Calculated properties

LDA run on Ge2 Hf1 Te2 Ti1 in P4mm, #99 finished: volume = 19.4 Å³ per atom
PBEsol run on As3 Be2 P1 Sn2 in C2, #5, -1.5% biaxial strain in the (001) plane finished: volume = 20.9 Å³ per atom
optB88-vdW run on Al4P3Bi in R3m finished: volume = 23.3 Å³ per atom
MS2 run on Al2 Mo1 Ni1 in P4/mmm, #123 finished: volume = 13.5 Å³ per atom
PBEsol run on Ag1 Au1 In1 Pd1 in I-4m2, #119 finished: volume = 16.9 Å³ per atom
MACE-MPA-0 (machine-learned potential) run on Pb1 S2 Sn1 in R-3m, #166 finished: volume = 26.2 Å³ per atom
SevenNet-0 (machine-learned potential) run on Ge1 O1 Ti2 in R-3m, #166 finished: volume = 13.2 Å³ per atom
r²SCAN run on F6 Hg1 Na3 in R3, #146 finished: volume = 14.3 Å³ per atom
r²SCAN run on Ge3 Mo1 Nb1 Ti3 in P4mm, #99 finished: volume = 16.3 Å³ per atom
BEEF-vdW run on Fe3 Ge2 Pb1 in P-6m2, #187 finished: volume = 17.1 Å³ per atom
r2SCAN+D3(BJ)-ATM run on Cu4Ge2SeSTe4 in Cm finished: volume = 24.0 Å³ per atom
PBEsol run on Al2 Ga1 In1 N4 in R-3m, #166, -1% biaxial strain in the (0001) plane finished: volume = 9.5 Å³ per atom